{"formula": "oxygen on -1%-strained Re_ML/Ru(0001)", "xc": "HSE06 (our DFT code, free layers: 2, layers: 4)", "O adsorption energy at 1/4 ML [eV]": -3.29, "O adsorption energy from 1/4 to 1/2 ML [eV]": -3.28, "change in work function at 1/4 ML [eV]": 0.05}
{"formula": "oxygen on +5%-strained Os_ML/Pt(111)", "xc": "PET-MAD (a learned potential)", "O adsorption energy at 1/4 ML [eV]": -5.01, "O adsorption energy from 1/4 to 1/2 ML [eV]": -3.86, "O adsorption energy from 1/2 to 1 ML [eV]": -2.57, "upright O vibration at 1/4 ML [cm⁻¹]": 394}
{"formula": "O adsorbed on monolayer Pd on Rh(111)", "xc": "the mean of r²SCAN and BEEF-vdW", "O adsorption energy at 1/4 ML [eV]": -0.982, "O adsorption energy from 1/4 to 1/2 ML [eV]": -0.264, "O adsorption energy from 1/2 to 1 ML [eV]": 1.03, "change in work function at 1/4 ML [eV]": 0.86, "upright O vibration at 1/4 ML [cm⁻¹]": 460, "energy of swapping the top two layers under oxygen [eV/atom]": -0.15}
{"formula": "oxygen on +3%-strained Rh_ML/Ru(0001)", "xc": "HSE06 (VASP)", "O adsorption energy at 1/4 ML [eV]": -2.09, "O adsorption energy from 1/4 to 1/2 ML [eV]": -1.59, "O adsorption energy from 1/2 to 1 ML [eV]": -0.893, "change in work function at 1/4 ML [eV]": 0.48}